DFT results

At the optB88-vdW//r2SCAN+rVV10 level, the reaction [C2H5O]* + HfCp(NMe2)3 → NMe2* + [C2H5O]Hf(C5H5)(NMe2)2 (HfCp(NMe2)3 = (cyclopentadienyl)tris(dimethylamido)hafnium) at a full inhibitor layer of ethanol (bound by EtOH → C2H5O* + ½ H2; 6.7 per nm²), less one molecule per cell, on clean W(110) (1.48 nm² of surface per supercell) (remark: not checked against measurements; a structure isn't fully relaxed; from a constrained structure, not a true saddle; the reference layer relaxed to a lower form) shows an energy of the transition state with respect to the separated reactants of 3.39 eV.
At the rev-vdW-DF2//r2SCAN+rVV10 level, the reaction N-H* + RuCp2 → N-Ru(C5H5)* + CpH (RuCp2 = bis(cyclopentadienyl)ruthenium) at a full inhibitor layer of acetylacetone (enol) (bound by Hacac + NH2* → C5H7O2* + NH3; 3.4 per nm²), less one molecule per cell, on amorphous Si3N4 with 4.3 NH2 and 4.3 NH per nm² (1.16 nm² cell) (remark: not checked against measurements; its edge-sharing tetrahedra may be unusually reactive; one patch of a glass that a learned potential made; the slab has a lower form) shows an energy of the transition state with respect to the separated reactants of 2.95 eV, an activation energy from the adsorbed state of 3.60 eV, an inhibitor-induced shift in transition-state energy (inhibited minus uninhibited surface, each at its best site) of 1.23 eV, an energy of the adsorbed products relative to the separated reactants of 2.42 eV and a reaction energy from the separated reactants to the separated products of 2.60 eV.